LaY2N3 (P4/nmm) was studied in r²SCAN, where its net magnetic moment equals 0.00 μB per atom. Within r²SCAN, AgNiO2 (P1) is found to have a shear modulus of 33 GPa and a Young's modulus of 88 GPa. NiAl2O(001) surface (P-4m2) was studied in r²SCAN, where its work function equals 8.68 eV. Within r²SCAN, GdBiZr6O16 (I-4m2) (remark: the magnetic order is undecided) is found to have a largest atomic moment of 6.86 μB, a magnetisation of 0.29 T and a lead of parallel spins over the best other order of -1 meV per magnetic atom.